## Cs₃RbAgI₃ in R3̄m
r²SCAN results
high-frequency dielectric constant ε_∞: 3.85